Computed values

Within DFT-PBEsol, BaVO2H in P4/mmm is found to have an electronic density of states near the Fermi level (within about 0.2 eV) of 0.391 states/eV per atom, a near-EF spin polarization of 59.19 %, a Voigt–Reuss–Hill shear modulus of 83.42 GPa, a Hill-averaged Young's modulus of 205.9 GPa, an elastic tensor component C11 of 269.1 GPa and an elastic tensor component C12 of 104.8 GPa. Within BEEF-vdW, YReNi4 in F-43m, no. 216 is found to have a magnetization M of 0.7 μB per atom.